Compound & System & Method & Remark & Lattice thermal conductivity at 300 K for a defect concentration of 1 × 10²¹ cm⁻³ [W/m·K] \\
\hline
zinc-blende silicon carbide & substitutional platinum impurity at the carbon site, electrically neutral & PBEsol (partly with r²SCAN force constants) + T-matrix and Boltzmann transport & the same calculation in r2SCAN missed its lab check; rough, as it's largely extrapolated to long waves; from a small supercell, whose images affect the defect strongly & 34.6 \\